Computed values

Formula & Case & Method & Distance from the V atom to its nearest neighbour, Te (charge 0) [Å] & Displacement of the V atom from the lattice site (charge 0) [Å] \\
\hline
alpha-germanium telluride & vanadium at the Ge position & HSE & 2.84 & 0.22 \\